DFT results

C40 niobium disilicide (P6_222), (0001) surface, 10.9 Å thick film / DFT-PBEsol / average DOS within approximately ±0.2 eV of the Fermi level: 0.755 states/eV per atom
δ′-dititanium nitride, (001) surface, 8.8 Å thick film / DFT-r2SCAN / average DOS within approximately ±0.2 eV of the Fermi level: 0.485 states/eV per atom
Ti2BC (P21/m), (100) surface, 8.7 Å film / r²SCAN+rVV10 / average DOS within approximately ±0.2 eV of the Fermi level: 0.332 states/eV per atom
Co1 O1 Pt1 Se1 (R3m), (11-20) surface, 6.1 Å thick film / DFT-PBE / average DOS within approximately ±0.2 eV of the Fermi level: 0.530 states/eV per atom
Al2 Ni1 (C2/m) / DFT (LDA) / average DOS within approximately ±0.2 eV of the Fermi level: 0.337 states/eV per atom
vanadium(III) oxychloride (Pmmn) / DFT-PBEsol / average DOS within approximately ±0.2 eV of the Fermi level: 0.796 states/eV per atom / degree of spin polarisation around EF: 100 % / maximum site-projected spin moment: 1.917 Bohr magnetons [experiment: ordered moment = 1.48 μB (orthorhombic, for V, 4 K)]
ZrGe (Fm-3m), (001) surface, 16.2 Å film / DFT-PBE / average DOS within approximately ±0.2 eV of the Fermi level: 0.210 states/eV per atom
CdSiSeTe2 (R3m), sheet, 2 layers / DFT (LDA) / average DOS within approximately ±0.2 eV of the Fermi level: 0.360 states/eV per atom
B1 hafnium nitride / DFT-PBEsol / average DOS within approximately ±0.2 eV of the Fermi level: 0.302 states/eV per atom / average Fermi velocity: 10.99 10⁵ m/s
vanadium dioxide, (100)-oriented film, ≈9-Å-thick layer / PBEsol+U / average DOS within approximately ±0.2 eV of the Fermi level: 0.247 states/eV per atom / degree of spin polarisation around EF: 100 % / maximum site-projected spin moment: 1.432 Bohr magnetons
N1 P1 Ti2 (R-3m) / DFT-PBE / average DOS within approximately ±0.2 eV of the Fermi level: 0.394 states/eV per atom / average Fermi velocity: 2.857 10⁵ m/s
Ti2InC MAX phase, (11-20) surface, 7.8 Å thick film / DFT-r2SCAN / average DOS within approximately ±0.2 eV of the Fermi level: 0.769 states/eV per atom
molybdenum, (111)-oriented film, ~13 Å thick, outermost Mo replaced by Nb / PW91 / average DOS within approximately ±0.2 eV of the Fermi level: 0.952 states/eV per atom
Al3 Co1 Ni1 Pt1 (C2/m), (110) surface, 14.6 Å thick film / DFT-PBE / average DOS within approximately ±0.2 eV of the Fermi level: 0.510 states/eV per atom / degree of spin polarisation around EF: -0.68 % / maximum site-projected spin moment: 0.529 Bohr magnetons
Al2 Co1 Ni1 (P4/mmm), (110) surface, 8.2 Å thick film / DFT (LDA) / average DOS within approximately ±0.2 eV of the Fermi level: 0.524 states/eV per atom / maximum site-projected spin moment: 0.000 Bohr magnetons
Al1 Co3 Fe2 (P4/mmm), (110) surface, 4.0 Å thick film / DFT-PBE (remark: doubtful) / average DOS within approximately ±0.2 eV of the Fermi level: 1.060 states/eV per atom / degree of spin polarisation around EF: -53.91 %